lanthanum gold nitride (La3AuN3) [P4/mmm], +2.25% uniaxial strain along [100] / r2SCAN / volume: 18.7 Å^3/atom
Li-Zr-Pd-Tl compound LiZrPdTl [P-43m] / MACE-MPA-0 (machine-learned potential) / polycrystalline P-wave velocity: 3.542 km s⁻¹ / transverse elastic wave velocity in the polycrystal: 1.784 km s⁻¹ / Debye temperature Θ_D from the average sound velocity: 227.4 K
Eu-Cd compound EuCd2 [Imma] / MACE-MPA-0 (machine-learned potential) / formation energy per atom: -0.35 eV per atom
Cd2GeSe4 [Ama2] / PET-OMAD-S (machine-learned potential) / volume: 26.8 Å^3/atom
O8Sb2Sr3 [R-3m] / r2SCAN / volume: 15.8 Å^3/atom
GeSi11 [P31m] / r2SCAN / electron effective mass m*: 0.27 m0
Zr-Pt-In-Ga compound Zr4PtIn2Ga [I4/mmm] / PBEsol / calculated band-gap energy: 0.00 eV
hafnium aluminum nitride (Hf3AlN2) [Immm] / PBEsol (remark: without LO-TO splitting) / highest Γ-point phonon frequency: 557 1/cm